Calculated properties

crystal  case  functional  remark  result
clean NiSi(010) slab (Miller indices referred to the Pnma cell with b shortest)  Cl atom (in Cl3Ta; bonded to Ta, and to Ni of the surface; one of 2 alike) of reacted TaCl5 (split into Cl3Ta (on Ni and Si) and 2 × Cl (on Si)), coverage 0.89 per nm²  RPBE ΔSCF on r2SCAN+rVV10 geometries  not checked against measurements; the thin slab distorts; the surface is metastable, as it has a lower form; other products may be lower  ΔEB(Cl 2p3/2) + Φ(adsorbate-free surface), relative to the average over 5 Cl bonded to Ta in gaseous TaCl5 -2.06 eV
bare GaAs (110) substrate  Cl atom (bonded to Ti, and to Ga of the surface; one of 2 alike) of intact adsorbed TiCl4, coverage 0.74 per nm²  r2SCAN ΔSCF on r2SCAN+rVV10 geometries  not checked against measurements  Cl 2p3/2 binding energy minus that of Cl bonded to Ti in gaseous TiCl4 -2.28 eV; Cl 2p3/2 BE shift, initial-state part (reference: Cl bonded to Ti in gas-phase TiCl4) -0.43 eV; Cl 2p3/2 core-level shift minus its initial-state part, relative to Cl bonded to Ti in gas-phase TiCl4 -1.85 eV
pristine Ta(110)  Cl atom (bonded to Mo) of intact adsorbed MoCl5, coverage 0.81 per nm²  r2SCAN ΔSCF on r2SCAN+rVV10 geometries  not checked against measurements; at best metastable, as a reacted form is lower; a charge-transfer final state, so the main line may lie higher  Cl 2p3/2 binding energy shift relative to Cl bonded to H in gas-phase HCl (work function of the adsorbate-free surface added) -5.16 eV; Cl 2p3/2 BE shift due to final-state effects, referenced to Cl bound to H in HCl vapor (WF of the adsorbate-free surface added to the BE) -3.77 eV
hydroxylated cubic bixbyite Y2O3(111) (3.1 bridging OH/nm²)  Cl atom (in Cl3Ti; bonded to Ti) of the adsorbed product of the step O-H* + TiCl4 → O-TiCl3* + HCl, coverage 0.52 per nm²  PBEsol ΔSCF on r2SCAN+rVV10 geometries  not checked against measurements; the product may have lower forms  Cl 2p3/2 binding energy minus that of Cl bonded to Ti in gaseous TiCl4 -4.04 eV
Ru(0001)-p(2×2)-O (θ = 1/4, hcp sites)  Cl atom (in Cl4W; bonded to W, and to 2 Ru of the surface; Cl-W 2.75 Å, Cl-surface Ru 2.52 Å) of reacted WCl6 (split into Cl4W (on O and Ru) and 2 × Cl (on Ru)), coverage 0.99 per nm²  r2SCAN ΔSCF on r2SCAN+rVV10 geometries  not checked against measurements; other products may be lower  Cl 2p3/2 binding energy shift relative to Cl bonded to W in gas-phase WCl6 (work function of the adsorbate-free surface added) -2.05 eV; Cl 2p3/2 BE shift, initial-state part (adsorbate-free surface WF added, reference: Cl bonded to W in gas-phase WCl6) 0.24 eV; Cl 2p3/2 BE shift due to final-state effects, referenced to Cl bound to W in WCl6 vapor (WF of the adsorbate-free surface added to the BE) -2.29 eV
bare monoclinic HfO2(-111)  Cl atom (in Cl3Si; bonded to Si, and to Hf of the surface; Cl-Si 2.22 Å, Cl-surface Hf 2.67 Å) of the adsorbed product of the step SiCl3* → SiCl2* + Cl* (earlier: Si2Cl6 dissociates at its bond to SiCl3; SiCl3 = trichlorosilyl), coverage 0.76 per nm²  PBEsol ΔSCF on r2SCAN+rVV10 geometries  not checked against measurements; the product may have lower forms  Cl 2p3/2 binding energy minus that of Cl bonded to Si in gaseous Si2Cl6 -1.76 eV
pristine monoclinic ZrO2(-111)  Cl atom (bonded to Si, and to Zr of the surface; Cl-Si 2.15 Å, Cl-surface Zr 2.81 Å) of intact adsorbed SiHCl3, coverage 0.75 per nm²  PBEsol ΔSCF on r2SCAN+rVV10 geometries  not checked against measurements; at best metastable, as a reacted form is lower  Cl 2p3/2 binding energy minus that of Cl bonded to Si in gaseous SiHCl3 -1.65 eV
pristine Rh(111)  Cl atom (bonded to W, and to Rh of the surface; one of 2 alike) of intact adsorbed WCl5, coverage 1.01 per nm²  r2SCAN ΔSCF on r2SCAN+rVV10 geometries  not checked against measurements; includes a rearrangement of the slab; may be in another magnetic state; at best metastable, as a reacted form is lower  Cl 2p3/2 binding energy shift relative to Cl bonded to H in gas-phase HCl (work function of the adsorbate-free surface added) -3.85 eV; Cl 2p3/2 BE shift, initial-state part (adsorbate-free surface WF added, reference: Cl bonded to H in gas-phase HCl) 0.87 eV; Cl 2p3/2 BE shift due to final-state effects, referenced to Cl bound to H in HCl vapor (WF of the adsorbate-free surface added to the BE) -4.72 eV